Ta2RhPt (Cmmm) was studied in r²SCAN, where its ρλ product along the least favorable axis equals 7.63 ×10⁻¹⁶ Ω m².